Simulation summary

According to PBEsol on HSE06 geometries, the model's only Ge atom bonded to two Ge, one O and one Si in the Ge in a stack of SiO2 layer on the (001) surface of germanium (remark: atoms' shifts narrowly missed their lab check; one small model of the interface) has an initial-state Ge 2p binding-energy shift (relative to the mean line inside the Ge) of -0.09 eV.